First-principles data

Formula & System & Method & Remark & Result \\
\hline
Ni4 cluster adsorbed on clean TiN(100) & energetically best arrangement flat on the substrate & r²SCAN+rVV10 & - & shortest Ni-Ni internuclear distance in the cluster 2.36 Å; d$_{min}$(N_surf) 1.78 Å; net atomic charge summed over the cluster, Bader method -0.39 e; net Hirshfeld spin moment of the cluster 0.0 μ_B; adhesion energy relative to the free cluster frozen in its supported geometry (positive = bound) 7.27 eV \\
Ni_6 cluster on the clean α-Al$_{2}$O$_{3}$(0001) surface & energetically best arrangement flat on the substrate & r²SCAN+rVV10 & the flat form isn't level & shortest Ni-Ni internuclear distance in the cluster 2.31 Å; d$_{min}$(O_surf) 1.97 Å; net atomic charge summed over the cluster, Bader method -0.11 e; net Hirshfeld spin moment of the cluster 6.0 μ_B; adhesion energy relative to the free cluster frozen in its supported geometry (positive = bound) 7.91 eV \\